{"compound": "bare iridium (111) substrate", "system": "band of the symmetric Mo-O stretch of O bonded to Ir and Mo (one mode per cell) at the reacting site before the step MoO2Cl* → MoO2* + Cl* (earlier: MoO2Cl2 dissociates at its bond to Cl), 1.0 nm² supercell", "method": "PBEsol", "remark": "not checked against measurements", "absolute IR intensity A per cell (E-field perpendicular to the surface) [km/mol]": 0.7}
{"compound": "α-cristobalite SiO₂(101) surface with 4.9 single silanol groups per nm²", "system": "band of the symmetric N-C stretch of CH3 bonded to N (3 modes per cell) at the reacting site after the step O-H* + HfCp(NMe2)3 → O-Hf(NMe2)3* + CpH, 1.6 nm² supercell", "method": "rev-vdW-DF2", "remark": "not checked against measurements; the product may have lower forms", "absolute IR intensity A per cell (E-field perpendicular to the surface) [km/mol]": 100}
{"compound": "hydroxylated (0001) surface of α-Al₂O₃ at a bridging OH coverage of 15.3 nm⁻²", "system": "band of the bend of OH bonded to two Al (the 2nd highest in wavenumber of 4 such; one mode per cell) at the reacting site after the step O-SiMe3* + AlMe3 → O-AlMe2* + SiMe4 (earlier: SiMe3(NMe2) binds at O-H and loses NMe2 as HNMe2), 1.4 nm² supercell", "method": "PBEsol", "remark": "not checked against measurements; the product may have lower forms", "absolute IR intensity A per cell (E-field perpendicular to the surface) [km/mol]": 29}
{"compound": "AlN(10-10) fully covered with Al–NH₂ and N–H groups (one adsorbate per top-layer Al or N)", "system": "band of the scissor of NH2 bonded to Al (the lower in wavenumber of 2 such; 2 modes per cell) at the reacting site after the step N-H* + N-Hf(NH2)3* → (N)2Hf(NH2)2* + NH3 (earlier: HfCl4 binds at N-H and loses Cl as HCl, then NH3 replaces the grafted group's Cl with NH2, releasing HCl (three times)), 0.9 nm² supercell", "method": "PBEsol", "remark": "not checked against measurements; the product may have lower forms; rough, from few k-points", "IR intensity per cell summed over both in-plane directions [km/mol]": 7.6}